With r2SCAN+U, we obtain for SrMgFe(PO4)2 [No. 2] a conduction-band density-of-states effective mass of 18 m_0, a CB effective density of states at room temperature of 2e+21 cm⁻³, a gap to the next-higher conduction band in the same spin channel of 0.00 eV, a density of states effective mass of holes of 23 m_0, an effective density of states in the valence band at room temperature of 2.7e+21 cm⁻³ and a spacing between the uppermost valence band and the next one of like spin of 0.31 eV.
With r2SCAN, we obtain for CdTh(AsO4)2 [No. 119] a conduction-band density-of-states effective mass of 0.41 m_0, a CB effective density of states at room temperature of 6.6e+18 cm⁻³, an E_CB2 − E_CB1 of 2.06 eV, a hole eff. mass of 3.5 m_0, a density of states effective mass of holes of 11 m_0 and an effective density of states in the valence band at room temperature of 8.9e+20 cm⁻³.
With r2SCAN, we obtain for EuGaTeO6 [No. 163] a conduction-band density-of-states effective mass of 11 m_0, a CB effective density of states at room temperature of 9.7e+20 cm⁻³, a gap to the next-higher conduction band in the same spin channel of 0.00 eV, a separation between the spin-up and spin-down conduction band minima of 3.34 eV, a hole eff. mass of 4.6 m_0 and a density of states effective mass of holes of 5.2 m_0.
With r2SCAN, we obtain for Sn2(SO4)3 [No. 148] a conduction-band density-of-states effective mass of 4.3 m_0, a CB effective density of states at room temperature of 2.2e+20 cm⁻³, an E_CB2 − E_CB1 of 0.09 eV, a hole eff. mass of 20 m_0, a density of states effective mass of holes of 17 m_0 and an effective density of states in the valence band at room temperature of 1.7e+21 cm⁻³.